Simulation summary

At the PBEsol level, orthorhombic Ru3PdAl4 (#47) shows a near-Fermi-level density of states (DOS, window half-width ≈ 0.4 eV) of 0.517 states/eV per atom. According to rVV10, TaW3Se6Te2 (P3m1) has a near-Fermi-level density of states (DOS, window half-width ≈ 0.4 eV) of 0.252 states/eV per atom. At the r2SCAN+D3(BJ)-ATM level, a neutral calcium vacancy (VCa) in tetragonal CaAg2Zn2 (#139) (calculated in a cell of 25 atoms) shows a near-Fermi-level density of states (DOS, window half-width ≈ 0.4 eV) of 0.404 states/eV per atom. According to LDA, hexagonal Mg3Zr4 (#176) has a near-Fermi-level density of states (DOS, window half-width ≈ 0.4 eV) of 0.878 states/eV per atom. At the r2SCAN level, a lead-for-palladium substitution (PbPd) (11-fold site) in hexagonal Pd2Ge (#189) (with 16.7% lead) shows a near-Fermi-level density of states (DOS, window half-width ≈ 0.4 eV) of 0.348 states/eV per atom. According to PBEsol, a neutral lanthanum vacancy (VLa) in rhombohedral LaYP2 (#166) (calculated in a cell of 28 atoms) has a near-Fermi-level density of states (DOS, window half-width ≈ 0.4 eV) of 0.435 states/eV per atom. According to r2SCAN, a neutral gold vacancy (VAu) (next to 6 Ag and 6 Au) in tetragonal Au2Ag (#141) (calculated in a cell of 24 atoms) has a near-Fermi-level density of states (DOS, window half-width ≈ 0.4 eV) of 0.300 states/eV per atom. According to optB88-vdW, a molybdenum-for-tungsten substitution (MoW) in D1a WNi4 (with 16.7% molybdenum) has a near-Fermi-level density of states (DOS, window half-width ≈ 0.4 eV) of 1.010 states/eV per atom.